Computed values

Formula & Space group & Method & Effective density of valence states at 300 K [per cm³] & Distance to the next valence band of its spin [eV] & Distance to the valence top of the other spin [eV] \\
\hline
rhodonite (MnSiO3) & P-1 & r2SCAN+U & 9.6e+20 & 0.01 & 0.00 \\